Computed values

ZrO2 (polar orthorhombic, No. 29) doped with Si and Ce on 3.12% and 3.12% of the cation sites respectively, cell and ions relaxed to zero stress, single Zr30SiCeO64 SQS cell
functional: HSE06 on r2SCAN+rVV10 geometries
remark: not checked against measurements
calculated band gap Eg (counting any defect levels): 3.96 eV

zinc blende ZnO with La on 12.5% of the cation sites and compensating vacancies on 6.25% of the cation sites, stress-free, one quasi-random Zn39La6O48 cell
functional: HSE06 on r2SCAN+rVV10 geometries
remark: this method missed its lab check
calculated band gap Eg (counting any defect levels): 2.93 eV

cation–anion codoped Pca2₁ ZrO2 (Al on 3.12% of cation sites, H on 1.56% of anion sites), stress-free, one Zr31AlO63H SQS, homogeneous ferroelectric reversal along the tetragonal-mediated path
functional: HSE06 on r2SCAN+rVV10 geometries
calculated band gap Eg (at the transition state): 5.54 eV

perovskite CaTiO3 with 1 Na for Ca and 1 Ta for Ti in 8 formula units, one quasi-random cell, stress-free, space group P1
functional: HSE06 on r2SCAN+rVV10 geometries
remark: not checked against measurements
calculated band gap Eg: 4.05 eV

wurtzite GaN with Mg on 16.7% of the cation sites and Ti on 16.7% of the cation sites, (0001) film at -2% biaxial strain, one quasi-random Ga32Mg8Ti8N48 cell, uniform polarization reversal through the layered hexagonal structure
functional: HSE06 on r2SCAN+rVV10 geometries
calculated band gap Eg (at the transition state): 2.40 eV

(Be, Hf)-codoped w-GaN with Be on 12.5% and Hf on 12.5% of cation sites, cell and ions relaxed to zero stress, single Ga36Be6Hf6N48 SQS cell
functional: HSE06 on r2SCAN+rVV10 geometries
remark: this method missed its lab check
calculated band gap Eg (counting any defect levels): 3.17 eV

pair of identically oriented GaS monolayers stacked as AbbA BccB, under +4% biaxial strain, stacking listed bottom to top, anions in uppercase
functional: LDA
remark: not checked against measurements
calculated band gap Eg: 1.32 eV

antipolar Pbca-HfO2 with 12.5% of the host cations replaced by cerium, Hf28Ce4O64 SQS supercell, one configuration, matched to the polar phase's (111) plane at 0% biaxial strain, own lowest-energy orientation
functional: r2SCAN+rVV10
remark: not checked against measurements
calculated band gap Eg (counting any defect levels): 2.39 eV

cation–anion codoped Pca2₁ Hf0.5Zr0.5O2 (Al on 6.25% of cation sites, Cl on 3.12% of anion sites), cell relaxed to zero stress, single Hf15Zr15Al2O62Cl2 SQS, lowest-energy polarization inversion path found with no imposed uniformity, 32 f.u.
functional: HSE06 on r2SCAN+rVV10 geometries
calculated band gap Eg (at the transition state): 5.75 eV

GaN in the NaCl (B1) structure containing 16.7% lithium and 16.7% niobium on the metal sites, cell and ions relaxed to zero stress, single Ga32Li8Nb8N48 SQS cell
functional: HSE06 on r2SCAN+rVV10 geometries
remark: this method missed its lab check
calculated band gap Eg (counting any defect levels): 2.20 eV

tetragonal (P42/nmc) ZrO2 with La on 12.5% of the cation sites and W on 6.25% of the cation sites, stress-free, one quasi-random Zr26La4W2O64 cell
functional: HSE06 on r2SCAN+rVV10 geometries
remark: not checked against measurements; the tetragonal cell is distorted, and is tetragonal only on average
calculated band gap Eg (counting any defect levels): 4.41 eV

layered hexagonal (held flat) AlN with Mg on 8.33% of the cation sites and Ti on 8.33% of the cation sites, clamped to the wurtzite phase's (0001) plane at +1% biaxial strain, one quasi-random Al40Mg4Ti4N48 cell
functional: r²SCAN
remark: the same calculation in HSE06 missed its lab check
calculated band gap Eg (counting any defect levels): 1.33 eV

antipolar orthorhombic (Pbca) HfO2 with N on 3.12% of the anion sites and compensating vacancies on 1.56% of the O sites, clamped to the polar phase's (111) plane at +2% biaxial strain, in its own lowest orientation, Hf32O61N2 cell
functional: HSE06 on r2SCAN+rVV10 geometries
remark: not checked against measurements
calculated band gap Eg (counting any defect levels): 4.84 eV

zinc-doped BeO, hexagonal BN-like polymorph with planarity enforced, 25% cation-site doping, cell and ions relaxed to zero stress, single Be36Zn12O48 SQS cell
functional: HSE06 on r2SCAN+rVV10 geometries
remark: this method missed its lab check
calculated band gap Eg (counting any defect levels): 5.34 eV

perovskite BaTiO3 supercell of 8 formula units with 1 Ti replaced by In and another 1 by Nb, lowest-energy configuration found, relaxed to zero stress, space group Cm
functional: DD-PBE0 on r2SCAN+rVV10 geometries
remark: not checked against measurements
calculated band gap Eg: 3.69 eV

antipolar Pbca ZrO2 co-doped with 12.5% Gd on the cation sublattice and 6.25% F on the anion sublattice, cell and ions relaxed to zero stress, single Zr28Gd4O60F4 SQS cell
functional: HSE06 on r2SCAN+rVV10 geometries
remark: not checked against measurements; 4f levels left out
calculated band gap Eg (counting any defect levels): 5.44 eV

ZrO2 (polar orthorhombic, No. 29) doped with La and Mo on 12.5% and 6.25% of the cation sites respectively, zero pressure, single Zr26La4Mo2O64 SQS realization, uniform (no nucleation or domain walls) switching via Pbcm with through-plane O displacement past the cations
functional: HSE06 on r2SCAN+rVV10 geometries
calculated band gap Eg (at the transition state): 2.69 eV

parallel bilayer of H-WTe2 on PtS2 in AbC AbA stacking, atomic planes listed from the bottom, A/B/C for anions, layers strained to share one in-plane unit cell
functional: HSE06 on r2SCAN+rVV10 geometries
remark: not checked against measurements
calculated band gap Eg: 0.86 eV

HfO2 (polar orthorhombic, No. 29) doped with Y and V on 6.25% and 6.25% of the cation sites respectively, cell and ions relaxed to zero stress, single Hf28Y2V2O64 SQS cell
functional: LDA
remark: not checked against measurements
calculated band gap Eg (counting any defect levels): 1.61 eV

perovskite BaZrO3 with 2 Nb for Zr and 1 Ba vacancy in 8 formula units, lowest arrangement found, stress-free, space group R-3m
functional: DD-PBE0 on r2SCAN+rVV10 geometries
remark: not checked against measurements
calculated band gap Eg: 4.47 eV

rutile-type TiO2 with 2 substitutional Sc on the Ti sublattice and 1 vacancy on the O sublattice per 24-formula-unit cell, most stable of the configurations tested, unstressed, P1 space group
functional: r2SCAN+rVV10
remark: not checked against measurements
calculated band gap Eg: 2.43 eV

BaTiO3 in the perovskite structure with 2 Bi and 2 Sc substituting for Ba and Ti, respectively, per 8 f.u., SQS, no configurational averaging, zero stress, space group: Cm
functional: DD-PBE0 on r2SCAN+rVV10 geometries
remark: not checked against measurements
calculated band gap Eg: 4.14 eV

monoclinic ZrO2 (P21/c) alloyed with Sr and W at 6.25% and 6.25% of the metal sites, respectively, cell and ions relaxed to zero stress, single Zr28Sr2W2O64 SQS cell
functional: PBEsol
remark: not checked against measurements
calculated band gap Eg (counting any defect levels): 2.53 eV

(Zn, Ge) co-doped layered hexagonal GaN with 16.7% Zn and 16.7% Ge on the cation sites, layers held flat, cell and ions relaxed to zero stress, single Ga32Zn8Ge8N48 SQS cell
functional: HSE06 on r2SCAN+rVV10 geometries
remark: this method missed its lab check
calculated band gap Eg (counting any defect levels): 2.03 eV

ZrO2 + 6.25 at.% Er (cation basis), orthorhombic Pbca, antipolar, with 1.56% of O sites empty to balance the dopant charge, Zr30Er2O63 SQS supercell, one configuration, matched to the polar phase's (111) plane at -2% biaxial strain, own lowest-energy orientation
functional: HSE06 on r2SCAN+rVV10 geometries
remark: not checked against measurements; 4f levels left out
calculated band gap Eg (counting any defect levels): 4.78 eV

polar orthorhombic (Pca21) Hf0.5Zr0.5O2 with Y on 6.25% of the cation sites and H on 3.12% of the anion sites, stress-free, one quasi-random Hf15Zr15Y2O62H2 cell
functional: HSE06
remark: not checked against measurements
calculated band gap Eg (counting any defect levels): 5.68 eV

8-formula-unit BaZrO3 perovskite supercell with 4 Hf substituted for Zr, stress-free P2/m structure, one SQS configuration
functional: PBEsol
remark: not checked against measurements; its symmetry isn't settled
calculated band gap Eg: 3.39 eV

ZrO2 + 12.5 at.% Al (cation basis), orthorhombic Pbca, antipolar, with 3.12% of O sites empty to balance the dopant charge, Zr28Al4O62 SQS supercell, one configuration, matched to the polar phase's (111) plane at 0% biaxial strain, own lowest-energy orientation
functional: LDA
remark: not checked against measurements
calculated band gap Eg (counting any defect levels): 3.52 eV

AbC–BccB-stacked parallel van der Waals heterobilayer of GaSe-type AlS on PtS2, atomic planes listed from the bottom, A/B/C for anions, layers strained to share one in-plane unit cell
functional: rev-vdW-DF2
remark: not checked against measurements
calculated band gap Eg: 1.48 eV

antipolar orthorhombic (Pbca) HfO2 with Ti on 6.25% of the cation sites, clamped to the polar phase's (111) plane at -2% biaxial strain, in its own lowest orientation, one quasi-random Hf30Ti2O64 cell
functional: HSE06 on r2SCAN+rVV10 geometries
remark: not checked against measurements
calculated band gap Eg (counting any defect levels): 4.81 eV

wurtzite AlN with 2.08% Ca on the cation sublattice and 2.08% O on the anion sublattice, cell and ions relaxed to zero stress, single Al47CaN47O SQS cell
functional: HSE06 on r2SCAN+rVV10 geometries
remark: this method missed its lab check
calculated band gap Eg (counting any defect levels): 5.25 eV

non-polar orthorhombic Hf0.25Zr0.75O2 (space group Pbcn) doped with 3.12 cat.% Ti, cell and ions relaxed to zero stress, single Zr24Hf7TiO64 SQS cell
functional: HSE06 on r2SCAN+rVV10 geometries
remark: not checked against measurements
calculated band gap Eg (counting any defect levels): 5.28 eV